Calculated properties

r2SCAN run on InGaZnO₄ with an amorphous structure, O atom (bonded to 2 In and 1 Ga; 3.69 Å from the defect) at an O vacancy holding one H (charge +1; as H on metal; the missing O was bonded to 3 In and 1 Ga; nearest metals In at 1.9 Å, In at 2.1 Å, Ga at 2.4 Å, In at 2.4 Å and Ga at 3.3 Å) (remark: not checked against measurements; a learned potential made the glass; includes a lasting rearrangement of the glass; without the cell's charged background, about 0.2 eV higher per unit of positive charge; with the core hole its sign may differ) finished: O 1s XPS binding energy shift (initial-state approximation) referenced to the mean of all O sites in the defect-free film = -0.62 eV, initial-state chemical shift of the O 1s XPS binding energy from the same atom's defect-free value = 0.03 eV
r2SCAN run on In-Ga-Zn oxide (amorphous, 2:2:1 metal atomic ratio), O atom (of a hydroxyl; neighbours In at 2.17 Å (which has 6 O), In at 2.26 Å (5 O), In at 2.46 Å (6 O); H at 0.988 Å; 0.99 Å from the defect) at interstitial H (charge -1; as a hydroxyl; nearest metals Zn at 2.5 Å, In at 2.6 Å, In at 2.6 Å, Zn at 2.9 Å and Ga at 3.0 Å) (remark: not checked against measurements; a learned potential made the glass; metals trap two of the electrons, and in HSE06 such forms are almost never as stable as charge +1; includes a lasting rearrangement of the glass; without the cell's charged background, about 0.2 eV higher per unit of positive charge; with the core hole its sign may differ) finished: O 1s XPS binding energy shift (initial-state approximation) referenced to the mean of all O sites in the defect-free film = 0.36 eV, initial-state chemical shift of the O 1s XPS binding energy from the same atom's defect-free value = 1.00 eV